Computed values

crystal & space group & observed & method & energy of formation [eV/atom] \\
\hline
rhombohedral K$_4$Ac$_3$NpTe$_8$ & #166 & - & r²SCAN+rVV10 & -1.67 \\
elpasolite Cs$_2$NaDyBr$_6$ & - & - & r²SCAN+rVV10 & -2.11 \\
monoclinic Ho$_2$O$_3$ (holmium sesquioxide) & #12 & Ho2O3 (body-centred cubic, Ia-3): formation enthalpy = -449.5 kcal/mol (298.15 K) & r²SCAN & -3.92 \\
monoclinic CPONCl$_2$ & #14 & - & r²SCAN+rVV10 & -0.67 \\